We ran PBEsol on tetragonal Pb2ZrSnO6 (space group No. 99) (at the lattice parameters of Pb2ZrTiO6) (remark: without LO-TO splitting) and found that its top optical phonon is 723 cm-1.

We ran HSE06 on RbFeCl3 (space group Pm-3m) (+0.75% uniaxial strain along [001]) (remark: doubtful) and found that its calculated band gap is 3.4 eV.

When NaGaCl3Br (space group Cm) (-2.4% uniaxial strain along [010]) is calculated with PET-OMAD-S (machine-learned potential), the volume is 30 Å³/atom.

When monoclinic Ge5Se7 (space group No. 12) (+3% strain along [100], no Poisson relaxation) is calculated with WC (remark: doubtful), the density of states within about 0.4 eV of the Fermi level is 0.297 states/eV per atom.

When tetragonal Cs3TaS4 (space group No. 121) is calculated with PBEsol, the energy of formation is -1.2 eV/atom.

We ran r2SCAN+rVV10 on rhombohedral CaCrF6 (space group No. 148) and found that its net moment is 0.2 μB/atom.

We ran TM on monoclinic Fe3PtNi4 (space group No. 12) (-3% equibiaxial strain in (010)) and found that its density of states within about 0.2 eV of the Fermi level is 0.654 states/eV per atom, its spin polarisation near the Fermi level is -51.39 % and its largest spin moment on one atom is 2.803 μB.

We ran HSE06 on tetragonal AlB4N5 (space group No. 82) and found that its volume is 7 Å³/atom.

When Ga2SeS (space group R3m) is calculated with r2SCAN+D3(BJ), the lowest optical phonon at the zone centre (negative if imaginary) is 59.80 cm⁻¹.

When monoclinic Ba2PbZr3O9 (space group No. 5) (+1.2% equibiaxial strain in (100)) is calculated with PBEsol, the energy relative to the unstrained cell is 3.212 meV/atom and the mean in-plane stress, positive in tension is 3.120 GPa.

When tetragonal Zr3ZnIn2 (space group No. 123) is calculated with PET-MAD-S 1.6 (machine-learned potential), the elastic constant C44 is 61.62 GPa, the Poisson's ratio (Hill average) is 0.338, the longitudinal speed of sound in a polycrystal is 4.147 km/s, the transverse speed of sound in a polycrystal is 2.053 km/s and the elastic Debye temperature is 249.8 K.

We ran SevenNet-0 (machine-learned potential) on trigonal Li2SnF6 (space group No. 162) (at the lattice parameters of Li2PbF6) and found that its elastic constant C44 is 26.85 GPa, its Poisson's ratio (Hill average) is 0.241, its longitudinal speed of sound in a polycrystal is 4.450 km/s, its transverse speed of sound in a polycrystal is 2.600 km/s and its elastic Debye temperature is 374.4 K.

We ran PBEsol on hexagonal MgNi2Te3 (space group No. 182) and found that its density of states within about 0.4 eV of the Fermi level is 0.588 states/eV per atom.

When rhombohedral TiSi4C5 (space group No. 160) is calculated with r2SCAN, the hole mass (harmonic mean over directions) is 0.842 m_e.

When U4ReOsAl6 (space group P-3m1) (+3% uniaxial strain along [0001]) is calculated with PET-OMat-S (machine-learned potential), the energy relative to the unstrained cell is 8.246 meV/atom and the uniaxial stress, positive in tension is 4.902 GPa.

When cubic Rb2PdH6 (space group No. 225) (-1% equibiaxial strain in (001)) is calculated with PET-OMat-S+D3(BJ) (machine-learned potential), the volume is 16 Å³/atom.

We ran r2SCAN on orthorhombic Rh3Al (space group No. 59) (at the lattice parameters of Cu3Al) and found that its calculated band gap is 0.0 eV.

When tetragonal ordered Sr0.5Ca0.5Co2C2 (space group No. 97) is calculated with HSE06 (remark: doubtful: it includes the strain energy of another functional's geometry), the energy of formation is 0.5 eV/atom.

When Al2Se3 (space group Pna21) is calculated with r2SCAN, the calculated band gap is 1.6 eV. When Al2Se3 (wurtzite, P63mc) is measured, the band gap is 3.1 eV (298 K).

When rhombohedral Y2CoWO6 (space group No. 148) (at the lattice parameters of Y2CoCrO6) is calculated with r2SCAN, the net moment is 0.3 μB/atom.

When tetragonal Li2Cu2O3 (space group No. 141) is calculated with PBEsol, the volume is 12 Å³/atom.

We ran r2SCAN on Pd2Al3 (space group P63/mmc) (at 6 GPa) and found that its volume is 16 Å³/atom.

We ran r2SCAN+D3(BJ) on monoclinic Ga2Se3S2 (space group No. 8) and found that its volume is 23 Å³/atom.

We ran PBEsol on trigonal Ir5Co2SiGe3 (space group No. 156) and found that its volume is 14 Å³/atom.